With r²SCAN, we obtain for CsHgIn₆ (P4/mmm) a theoretical VBM–CBM gap of 0.0 eV.